Computed values

| compound | symmetry | system | functional | remark | electron effective mass m* [m₀] |
|---|---|---|---|---|---|
| Na2CuP | Cmcm | - | BLYP+D3 | - | 0.26 |
| ferroelectric lithium niobate | - | -2% uniaxial strain along [1-100] | LDA | doubtful | 1.30 |
| Sc4InAl2N7 | R3m | - | PBE | - | 0.48 |
| ZrTiO$_{4}$ (zirconium titanate) | Pmn2$_{1}$ | +4.5% shear strain between [100] and [010] | r²SCAN | - | 1.01 |
| TiSiC2 | P3m1 | - | optB88-vdW | doubtful | 0.97 |
| YNbO4 | P-4m2 | - | PBE | doubtful | 0.63 |
| AgTlTe | Pnma | +1.6% biaxial strain in the (001) plane | TASK | doubtful | 0.24 |
| Pb$_{2}$ZrSnO$_{6}$ | I4mm | - | LAK | - | 0.34 |
| CsLaSb$_{2}$O$_{7}$ | P4/mmm | - | r²SCAN | - | 0.28 |
| Cs$_{3}$BrI$_{2}$ | C2/m | - | PBEsol | - | 0.28 |
| pre-perovskite lead titanate | I4/m | -1% biaxial strain in the (110) plane | PBEsol | - | 1.05 |
| Mg$_{2}$CdO$_{3}$ | Immm | +3% biaxial strain in the (001) plane, other dimensions held | PBEsol | - | 0.23 |
| SnF$_{4}$ (tin(IV) fluoride) | I4/mmm | +1.6% biaxial strain in the (001) plane | LDA | - | 0.55 |
| Sr$_{3}$HfTi$_{2}$O$_{9}$ | P4/mmm | +1.2% uniaxial strain along [001] | r2SCAN+rVV10 | - | 0.67 |
| SnGeS$_{2}$ | Pmn2$_{1}$ | +5.4% shear strain between [001] and [100] | rev-vdW-DF2 | doubtful: the k-points may have missed a band edge, or a crossing of bands | 0.25 |
| InAlN$_{2}$ | P3m1 | - | r²SCAN | - | 0.17 |
| HfPtS$_{4}$ | P2/m | - | LDA | - | 0.43 |
| Ti$_{2}$SSe$_{3}$ | - | isolated sheet, on the lattice of Sn2SSe3 | PBE | - | 1.10 |
| Rb4ZnHgCl8 | Pm | on the lattice of Cs4ZnHgCl8 | r2SCAN+rVV10 | - | 0.88 |
| GaPSe$_{4}$ | I-4 | -2.4% biaxial strain in the (001) plane | revPBE+D3(BJ) | doubtful: it relaxed to a cell whose proportions differ from the given one's by over 8% | 0.66 |
| In$_{2}$GaAlP$_{4}$ | Pmm2 | - | PBE | - | 0.10 |
| BaPbOS | R3m | -2% uniaxial strain along [0001] | PBE | - | 0.30 |
| Sn$_{3}$GeSi$_{2}$N$_{8}$ | Pm | +3% biaxial strain in the (001) plane | PBE | - | 0.23 |
| YInGa$_{2}$O$_{6}$ | P-3m1 | - | PBEsol | - | 0.29 |
| CuAgTa$_{2}$O$_{6}$ | R32 | - | PBEsol | - | 0.61 |
| CdMg$_{5}$Te$_{6}$ | C2 | +1% uniaxial strain along [010] | r²SCAN | - | 0.36 |
| LaAgTa$_{2}$O$_{7}$ | I-4m2 | - | PBEsol | - | 0.50 |
| MgO | P42/mnm | +2% uniaxial strain along [001], other dimensions held | PBE | - | 0.35 |
| YScIn2N4 | Fmmm | -1.5% uniaxial strain along [010] | PBE | - | 0.19 |
| BiSbTe$_{3}$ | - | isolated sheet | PBE | - | 0.10 |
| W3MoSe8 | P-6m2 | - | GFN1-xTB (tight binding) | doubtful | 0.92 |
| HfNiSi | F-43m | - | LDA | - | 0.60 |